Computed values

Within HSE06, a Ga dangling bond with three N back-bonds where Ge replaces the Ga, near the Si3N4/GaN interface on the polar faces (0.6 Å into the GaN from interface 1, the Ga face, (0001), of GaN against Si3N4) (remark: one site in one model; this method missed its lab check) is found to have a Fermi level position above the GaN VBM where the stable charge state changes between +2 and +1 of 1.11 eV and a Fermi level position above the GaN VBM where the stable charge state changes between +1 and 0 of 1.50 eV.
Within PBEsol ΔSCF on r2SCAN geometries, an O atom (bonded to 1 Si at 1.61 Å and 1 Ti at 1.96 Å with an angle of 130°; 2.4 Å from the defect's centre; 2.0 Å into the amorphous SiO2 from the electrode's outer plane) at an O vacancy (2.0 Å into the amorphous SiO2 from the electrode's outer plane) in a stack of TiN(001)/amorphous SiO2/TiN(001) with an excess of 1.7 O atoms nm⁻² (remark: atoms' shifts narrowly missed their lab check; one small model of the interface; the shift's zero is unsure by a few tenths of an eV) is found to have a ΔBE(O 1s) vs. the defect-free a-SiO2 average at 3–5.5 Å from the metal of -2.07 eV, an initial-state term of ΔE_B(O 1s) relative to the mean E_B at 3–5.5 Å from the metal in defect-free amorphous SiO2 of -0.60 eV and a final-state contribution to the O 1s core-level shift relative to the average line 3 to 5.5 Å from the metal in defect-free amorphous SiO2 of -1.47 eV.
The band of the Si-H stretch of SiH bonded to three Si (the lower in wavenumber of 2 such; one mode per cell) at the reacting site after the step H2O(g) → OH* + H* (at two bonded surface atoms (bare Si and bare Si)) on otherwise H-covered Si(110) (1.3 nm² cell) was studied in PBEsol (remark: not checked against measurements; the product may have lower forms; rough, from few k-points), where its per-cell infrared absorption intensity summed over x and y in the surface plane equals 240 km/mol.
a 5-atom Pt cluster on W(110), with half a layer of O in threefold hollows (2×1) (lowest form found, unreacted with the surface) was studied in PBEsol (remark: the same calculation in r2SCAN+rVV10 missed its lab check; a larger cell may hold a lower, longer shape; rests on an intact structure that is metastable against reacting with the surface; the flat form may be barely stable, or a saddle; the flat form isn't level), where its average adatom–adatom binding energy per atom of the cluster, isolated-adatom reference (positive = attractive) equals -0.44 eV, its ΔE for detaching one adatom to infinite separation on the surface equals -1.12 eV, its formation energy per metal atom (reference: bulk metal) equals 0.83 eV and its splitting energy into 3-atom + 2-atom adsorbed clusters equals -2.96 eV.
Within rev-vdW-DF2, the band of the O-C stretch of CH2 bonded to C and O (the highest in wavenumber of 3 such; one mode per cell) at the reacting site after the step O-H* + Hf(OEt)4 → O-Hf(OEt)3* + EtOH on α-cristobalite SiO2(101) surface with 4.9 single silanol groups per nm² (1.6 nm² cell) (remark: such values missed their lab check in r2SCAN+rVV10; the product may have lower forms) is found to have a harmonic frequency of 1159 cm⁻¹.
A Ga atom (bonded to 5 O; 2.45 Å from the defect) at interstitial H (charge +1; as a hydroxyl; nearest metals Ga at 2.4 Å, In at 2.6 Å, Ga at 2.7 Å, Ga at 2.7 Å and In at 3.2 Å) in amorphous InGaZnO_x (In/Ga/Zn molar ratio 3/2/1) was studied in r2SCAN (remark: not checked against measurements; a learned potential made the glass; without the cell's charged background, about 0.2 eV higher per unit of positive charge; with the core hole its sign may differ), where its Ga 1s BE shift (initial state only) vs. mean Ga BE of the defect-free film equals -0.04 eV and its initial-state Ga 1s core-level binding energy shift relative to the same atom in the defect-free structure equals 0.40 eV.
Within r2SCAN with half a core hole, an O atom (neighbours Ga at 1.90 Å (which has 4 O), Ga at 1.90 Å (4 O), Ga at 1.98 Å (5 O)) in amorphous Ga2O3 (a-Ga2O3) (defect-free, quenched sample 8, 1 eV broadening, energy scale calibrated to ZnO's measured peak) (remark: not checked against measurements; a learned potential made the glass) is found to have an oxygen K-edge photoabsorption cross section at peak 1 of 3 of 1.21 Mb, a peak absorption cross section at the oxygen K edge (2nd peak out of 3) of 1.17 Mb and a peak absorption cross section σ_peak at the oxygen K edge (3rd peak out of 3) of 0.52 Mb.
Within r2SCAN, an O atom (bonded to 3 Ga; 3.33 Å from the defect) at interstitial H (charge -1; as a hydroxyl; nearest metals Ga at 2.3 Å, Ga at 2.5 Å, In at 2.5 Å, In at 3.2 Å and In at 3.2 Å) in a-InGaO (In:Ga = 1:1) (remark: such values missed their lab check; a learned potential made the glass; metals trap two of the electrons, and in HSE06 such forms are almost never as stable as charge +1; includes a lasting rearrangement of the glass) is found to have a ¹⁷O NMR quadrupolar coupling parameter C_Q of 6.76 MHz and a quadrupole asymmetry parameter η of 0.51.
Within r2SCAN on HSE06 geometries, the (F_i–B_Si) defect complex in 4H-SiC (No. 186) (4H polytype, charge -1, spin 1/2, on the quasi-cubic site of Si, about C1 symmetry, nucleus: F with 1 B at 1.39 Å, part of the defect, 1.9 Å from the atom with the most spin) (remark: this charge is never the stable one) is found to have an integrated spin magnetization in the atom's Voronoi volume of 0.077 electrons.
An In atom (bonded to 5 O; to 6 O without the defect; 3.93 Å from the defect) at an O vacancy holding one H (charge -1; as H on metal; the missing O was bonded to 3 In and 1 Ga; nearest metals Ga at 1.6 Å, In at 1.8 Å, In at 2.3 Å, In at 2.7 Å and In at 3.4 Å) in amorphous InGaZnO_x (In/Ga/Zn molar ratio 3/1/1) was studied in HSE06 on r2SCAN geometries (remark: such values missed their lab check, which had only other elements; a learned potential made the glass; metals trap two of the electrons, and in HSE06 such forms are almost never as stable as charge +1), where its ¹¹⁵In NMR quadrupolar coupling parameter C_Q equals 225 MHz.
the second transition state (TS2) on the pathway in which HF2⁻ attacks Ge(OH)3-OGe(OH)3 (a cluster representing GeO2) in water and breaks its Ge–O bond (4 further explicit waters, etchant at 1 mol/L, associative path; at this point: H transfer) was studied in ωB97M-V/SMD//B3LYP-D4, where its Ge-O Wiberg bond order (bond to the leaving group) equals 0.43, its IAO partial charge of the central Ge equals 1.76 e and its charge of the departing O atom in the intrinsic atomic orbital basis equals -0.84 e.
A C atom (bonded to O and 2 C, and to P of the surface) of intact adsorbed hexafluoroacetylacetone (enol) on bare InP(110) surface (coverage 0.68 per nm²) was studied in HSE06 ΔSCF on r2SCAN+rVV10 geometries (remark: not checked against measurements), where its C 1s ΔBE (ref. C in gas-phase hfacH, bonded to O and 2 C, bonds to non-H atoms 1.31, 1.36 and 1.52 Å) equals -2.56 eV.
The etch step (*N)Si(OH)3 + H2O(g) → *NH + Si(OH)4(g) (H2O breaking the last Si-N back bond, with a neighbouring group of the surface as the proton's relay; once the site has reacted with 2 H2O) on a-Si3N4 with 4.3 NH2/nm² and 4.3 NH/nm² (at the Si that starts bonded to O at 1.62, O at 1.64, O at 1.64 and N at 1.75 Å, whose 1.75 Å bond breaks, 1.16 nm² cell) was studied in r2SCAN+rVV10 (remark: its edge-sharing tetrahedra may be unusually reactive; one patch of a glass that a learned potential made; one site of one small amorphous model; the surface is metastable, as it has a lower form), where its theoretical band gap E_g of the thin slab after reaction (surface states included, any gas-phase product removed) equals 3.87 eV.
the reaction NiCp(NO)* → Ni(Cp)* + NO* on Ni/Si-terminated NiSi(111) precovered with 2.6 Si per nm² (1.16 nm² cell) was studied in rev-vdW-DF2 (remark: this method missed its lab check on clean surfaces' barriers; an adsorbed state may be short-lived), where its forward barrier E_a,fwd, referenced to the adsorbed reactant equals 0.24 eV.
The (Mg_Zn–Li_Zn) defect complex in zincite (ZnO) (charge 0, spin 1/2, about Cs symmetry, nucleus: Zn with 4 O at 1.94 to 2.01 Å, 2.01 Å from the atom with the most spin, mean of 2 alike) was studied in r2SCAN on HSE06 geometries (remark: the isotropic part lacks core polarization), where its isotropic hyperfine coupling constant of ⁶⁷Zn equals -15.1 MHz and its ⁶⁷Zn anisotropic hyperfine constant b (A∥ = a + 2b) equals -1.96 MHz.
Within RPBE//rev-vdW-DF2, atomic hydrogen on the aluminum/cobalt-terminated CoAl(110) surface precovered with chlorine at 6.6 atoms/nm² (0.91 nm² cell) (remark: the same calculation in rev-vdW-DF2 missed its lab check on clean surfaces) is found to have a formation energy with H2(g) as the reference state of -0.33 eV and an adsorption energy difference from the bare surface (positive if weaker) of 0.27 eV.
The band of the Zn-O stretch of O bonded to two Ga and two Zn (mixed with the Zn-C stretch of CH2 bonded to C and Zn; one mode per cell) at the reacting site before the step O-H* + O-ZnEt* → (O)2Zn* + C2H6 (earlier: ZnEt2 binds at O-H and loses Et as C2H6) on a-InGaZnO4 terminated by OH at an areal density of 6.9 nm⁻² (1.2 nm² cell) was studied in r2SCAN+rVV10 (remark: not checked against measurements; one small patch, and a learned potential made the glass), where its IR band intensity per simulation cell (electric field along the surface normal) equals 4.7 km/mol.
A surface Al atom (bonded to 5 O, and to C of the adsorbate; 1.4 Å below the adsorbate-free surface's top heavy atom) beside reacted AlMe3 (split into C2H6Al (on Al and O) and CH3 (on Al)) on α-Al2O3(1-102) after hydroxylation, with 4.1 OH/nm² in terminal and 4.1 OH/nm² in bridging positions (coverage 0.82 per nm²) was studied in r2SCAN ΔSCF on r2SCAN+rVV10 geometries (remark: its lab check passed, but had no case like this; other products may be lower), where its Al 2p3/2 chemical shift referenced to the substrate's own Al 2p3/2 line equals -0.27 eV, its Al 2p3/2 XPS shift due to initial-state effects, measured from the substrate's own peak equals -0.29 eV and its final-state (screening) contribution to the Al 2p3/2 binding energy shift from the substrate line equals 0.02 eV.
Within LC-ωPBE-D3(BJ)/SMD//B3LYP-D4, the reaction in water with reactants H3PO4 and AlCl2(PH2)(H2O) and products P(O)(OH)2(OAlCl2(H2O)) and PH3 (undissociated molecules at 1 mol/L in pure water, no explicit solvent) (remark: checked against only a few measurements) is found to have a free-energy change ΔG from reactants to products at 25 °C of -115.6 kJ mol⁻¹.
the surface reaction Ir(CH2CHCH2)(CO)3(ads) → Ir(CH2CHCH2)(CO)2(ads) + CO(ads) on NH-covered Ir(211) (7.7 NH per nm²) (1.82 nm² cell) was studied in r2SCAN+rVV10//rev-vdW-DF2 (remark: the same calculation in rev-vdW-DF2 missed its lab check on clean surfaces' barriers; an adsorbed state may be short-lived; it may split as it lands), where its forward barrier E_a,fwd, referenced to the adsorbed reactant equals 0.01 eV.
Within LAK on r2SCAN geometries, a Ga atom (bonded to 4 O; 3.89 Å from the defect) at interstitial H (charge -1; as H on metal; nearest metals Zn at 1.6 Å, Zn at 1.7 Å, Zn at 2.8 Å, Zn at 2.8 Å and Ga at 2.9 Å) in amorphous InGaZnO_x (In/Ga/Zn molar ratio 1/3/6) (remark: such values missed their lab check; a learned potential made the glass; usually not the lowest form at this charge; includes a lasting rearrangement of the glass; the sign means little, as η is near 1) is found to have a ⁷¹Ga C_Q of -10.2 MHz.
The (H_i–Mg_Ti) defect complex in rutile (TiO2) (charge 0, spin 1/2, about C1 symmetry, nucleus: O with 3 Ti at 1.95 to 1.97 Å, 2.73 Å from the atom with the most spin) was studied in HSE06 (remark: this charge is never the stable one), where its p-orbital spin population in the atom's PAW sphere equals 0.025 electrons.
Within PBEsol on r2SCAN+rVV10 geometries, a free-standing Hf0.5Zr0.5O2 slab (parent phase: non-polar orthorhombic Pbcn, orientation: (100), cation layers: 4) (indexed on a 4.9 × 5.7 × 5.2 Å cell, Hf and Zr in alternate planes, bare) (remark: not checked against measurements; it may have no barrier to the lower form; only metastable) is found to have a γ_surf (mean of both faces) of 1.86 J/m², a relative energy ΔE referenced to monoclinic P21/c bulk of 1005.0 meV per cation and an absolute vacuum-level difference between the two surfaces of 0.00 eV.
Within r2SCAN, VC (Fm-3m) (in tension along [111], other stresses relaxed) (remark: run without spin, though a magnetic state lies lower at the highest stress; past the first instability in r2SCAN) is found to have a separation of the vanadium–carbon neighbours most extended by the load at 25% applied tensile strain of 2.195 angstrom, a separation of the vanadium–carbon neighbours most extended by the load at 27.5% applied tensile strain of 2.209 angstrom, a separation of the vanadium–carbon neighbours most extended by the load at 30% applied tensile strain of 2.224 angstrom, a separation of the vanadium–carbon neighbours most extended by the load at 32.5% applied tensile strain of 2.237 angstrom, a separation of the vanadium–carbon neighbours most extended by the load at 35% applied tensile strain of 2.250 angstrom and a separation of the vanadium–carbon neighbours most extended by the load at 37.5% applied tensile strain of 2.262 angstrom.
the gas-phase conversion of WOCl4 to WO(PH2)Cl3 via protonolysis by PH3 with release of HCl was studied in PBE0-D3(BJ)//ωB97X-D3(BJ) (remark: the same calculation in ωB97M-V missed its lab check on activation energies), where its activation enthalpy at 298 K relative to the separated reactants on the singlet surface equals 52.1 kJ mol⁻¹.
Within r2SCAN ΔSCF on r2SCAN+rVV10 geometries, a surface Hf atom (bonded to 6 O, and to N of the adsorbate; 1.9 Å below the adsorbate-free surface's top heavy atom) beside reacted Sn(NMe2)4 (turned into C8H25N4Sn (with H from the slab, on Hf and O)) on hydroxylated monoclinic HfO2(-111) slab carrying 2.3 terminal OH groups, 2.3 bridging OH groups and 2.3 H2O molecules per square nanometer of surface (coverage 0.76 per nm²) (remark: its lab check passed, but had no case like this; other products may be lower; less sure for a transition metal in a compound) is found to have a Hf 4f7/2 chemical shift referenced to the substrate's own Hf 4f7/2 line of 0.06 eV, a Hf 4f7/2 XPS shift due to initial-state effects, measured from the substrate's own peak of 0.08 eV and a final-state (screening) contribution to the Hf 4f7/2 binding energy shift from the substrate line of -0.02 eV.
Within transition-state theory on r2SCAN+rVV10, the etch step (*Ge)SiCl3 + H2O(g) → *GeH + SiCl3(OH)(g) (H2O breaking the last Si-Ge back bond) on Ge(111) surface with each topmost Ge atom bonded to one H atom (1.25 nm² cell) (remark: this method missed its lab check on barriers) is found to have a decadic logarithm of the barrier-crossing frequency per vacant site in s⁻¹ from the gas at 1 Torr and 25 °C of -20.6, a decadic logarithm of the barrier-crossing frequency per vacant site in s⁻¹ from the gas at 1 Torr and 250 °C of -10.9, a decadic logarithm of the barrier-crossing frequency per vacant site in s⁻¹ from the gas at 1 Torr and 600 °C of -5.6, a log10 of the rate constant in s⁻¹ for reaction from the adsorbed state at 25 °C of -15.4 and a log10 of the rate constant in s⁻¹ for reaction from the adsorbed state at 250 °C of -4.6.
thermal ALD of TiN on N/Ti-terminated TiN(100) from TiI4, then (CH3)3CNH2 (doses: 10 Pa for 2 s then 100 Pa for 10 s, with 5 s purges) was studied in a mean-field microkinetic model on RPBE//rev-vdW-DF2 (worse than guessing on published processes) (remark: this model missed its lab check; the model lacks some of a nitride's states, so a lack of growth may be false; no growth of TiN; that may be false, as this functional puts deposition too far uphill), where its net growth per cycle (GPC) of N at 400 °C equals 0.00 atoms/nm² and its net growth per cycle (GPC) of Ti at 400 °C equals 0.00 atoms/nm².
The substitutional Mo-Ti pair (both on Cu sites) in Cu (No. 225) (108-site supercell, 3.60 Å apart, on lattice sites 3.57 Å apart, sharing 4 host neighbours) was studied in RPBE on rescaled r2SCAN geometries (remark: the same calculation in r2SCAN missed its lab check on indium's pairs in Cu and Ag; the interaction reaches far, so further shells and periodic images may matter), where its E_bind (> 0 attractive, < 0 repulsive) equals 0.143 eV.
The mean spectrum of 8 random O atoms in amorphous InGaZnO_x (In/Ga/Zn molar ratio 2/3/1) (defect-free, quenched sample 4, 1 eV broadening, energy scale calibrated to ZnO's measured peak) was studied in r2SCAN with half a core hole (remark: such values missed their lab check; a learned potential made the glass), where its X-ray absorption onset E_onset at the O K edge (0.25 Mb criterion) equals 532.08 eV, its centre of gravity of the oxygen K-edge X-ray absorption spectrum over 528–548 eV equals 538.92 eV and its position of the only O K-edge absorption peak equals 537.6 eV.
Within r2SCAN+rVV10, Hf(NMe2)4 adsorbed on fluorinated rutile GeO2(110), with 5.6 terminal F and 5.6 bridging F per nm² (coverage 0.93 per nm², intact) (remark: the gap nearly closes, so it's sensitive to the cell and method; a lower structure may have been missed) is found to have a Bader charge on the adsorbate (net, positive for electron loss) of 1.29 e, an adsorption-induced vacuum level shift of -3.32 eV and an absolute Hirshfeld spin moment of the adsorbate of 1.43 μB.
Within r2SCAN with a full core hole, an O atom (neighbours In at 2.04 Å (which has 4 O), In at 2.14 Å (6 O), In at 2.22 Å (6 O)) in a-InGaO (In:Ga = 2:1) (defect-free, quenched sample 6, rearranged to a lower form, 1 eV broadening, energy scale calibrated to ZnO's measured peak) (remark: not checked against measurements; a learned potential made the glass) is found to have an oxygen K-edge photoabsorption cross section at peak 1 of 3 of 1.03 Mb, a peak absorption cross section at the oxygen K edge (2nd peak out of 3) of 0.73 Mb and a peak absorption cross section σ_peak at the oxygen K edge (3rd peak out of 3) of 0.43 Mb.